At the r2SCAN+U level, the molybdenum sesquioxide(100) surface [Pbca] (on: cation) shows an adsorption energy of CO on a metal or metalloid ion of -1.18 eV, an adsorption energy of H2O on a metal or metalloid ion of -1.30 eV and an adsorption energy of CO on a metal or metalloid ion less that of H2O of 0.12 eV.
According to r2SCAN+rVV10, In2Ge2TeSe [R3m] has a volume of 29 Å³/atom.
According to r2SCAN+rVV10, the MnIrBi4(012) surface [P21212] has a work function of 4.2 eV.
At the r2SCAN+rVV10 level, BaCaMgTe3 [Cmcm] shows a density of 4.74 g/cm³, an energy above competing phases of 24 meV/atom and a cohesive energy of 3.96 eV/atom.
According to r²SCAN, the TiMnAl(211) surface [Imma] has a surface energy of 1.8 J/m2.
According to HSE, RbCuPtS3 [P-31m] has a computed least direct gap of 2.04 eV and a computed band gap with spin-orbit coupling of 1.58 eV.
At the r²SCAN level, Pr4Th3Ni3 [P63mc] shows a density of 8.91 g/cm³, an energy above competing phases of 29 meV/atom and a states at Fermi level of 0.92 per eV per atom.
According to r²SCAN, YSc4SbAs4 [I4/m] (face: (0 0 1)) has a share of the equilibrium shape on {001} of 38 %.
At the r²SCAN level, CuAl3Si2O10 [Pca21] shows a net moment of 0.0 μB/atom.
At the r²SCAN level, skutterudite cobalt triarsenide [Im-3] shows a shear modulus of 97 GPa and a Young's modulus of 231 GPa.
According to r2SCAN+rVV10, LiBaAgTe2 [I-4m2] has a density of 5.85 g/cm³, an energy above competing phases of 26 meV/atom and a cohesive energy of 3.60 eV/atom.
At the r2SCANh level, La7Cu8RhO16 [P-1] shows an energy of formation of -2.3 eV/atom.